crystal & system & theory & remark & ΔE_ads for the molecularly adsorbed state (negative = stable) [eV] \\
\hline
TiN (100), bare & tetrakis(dimethylamido)hafnium adsorbed on a full inhibitor layer of ethanol (bound by EtOH → C2H5O* + ½ H2; 6.7 per nm²), less one molecule per cell,, cell footprint 1.78 nm² & optB88-vdW//r2SCAN+rVV10 & not checked against measurements & -0.90 \\
methylated amorphous SiO2 (a model of SiOCH), with 2.8 Si-CH3 and 1.4 OH per nm² & SnCl4 adsorbed, 1.45 nm² cell & rev-vdW-DF2//r2SCAN+rVV10 & not checked against measurements; one patch of a glass that a learned potential made; the slab may have a lower form & -0.44 \\
amorphous Al2O3 with 7.2 OH per nm² & hexafluoroacetylacetone (enol) adsorbed, 1.11 nm² cell & HSE06-D3(BJ)//r2SCAN+rVV10 & not checked against measurements; one patch of a glass that a learned potential made; the slab has a lower form & -1.20 \\
clean Ru(0001) & RuO4 adsorbed on a full inhibitor layer of ethanol (bound by EtOH → C2H5O* + ½ H2; 5.7 per nm²), less one molecule per cell,, cell footprint 1.57 nm² & rev-vdW-DF2//r2SCAN+rVV10 & not checked against measurements; the adsorbed precursor is ionized, so this holds only at about one per cell & -0.94 \\
clean W(110) & (cyclopentadienyl)tris(dimethylamido)hafnium adsorbed on a full inhibitor layer of butylphosphonic acid (bound by BuPO3H2 → PC4H10O3* + ½ H2; 5.4 per nm²), cell footprint 1.48 nm² & r2SCAN+rVV10 & not checked against measurements & -0.69 \\
non-crystalline Si3N4 with 4.3 surface NH2 and 4.3 surface NH per square nanometer & tetrakis(dimethylamido)hafnium adsorbed on a full inhibitor layer of 1,2,4-triazole (bound by triazole + NH2* → C2H2N3* + NH3; 3.4 per nm²), less one molecule per cell,, cell footprint 1.16 nm² & r2SCAN+rVV10 & not checked against measurements; one patch of a glass that a learned potential made; the slab has a lower form & -1.36 \\
clean Mo(110) & bis(tert-butylimido)bis(dimethylamido)molybdenum adsorbed on a full inhibitor layer of aniline (bound by aniline → C6H6N* + ½ H2; 2.6 per nm²), cell footprint 1.54 nm² & r2SCAN+rVV10 & not checked against measurements & -0.95 \\
bare Cu(111) & tricarbonyl(trimethylenemethane)ruthenium adsorbed on a full inhibitor layer of methanethiol (bound by MeSH → CH3S* + ½ H2; 6.1 per nm²), less one molecule per cell,, 1.48 nm² cell & rev-vdW-DF2//r2SCAN+rVV10 & not checked against measurements & -0.71 \\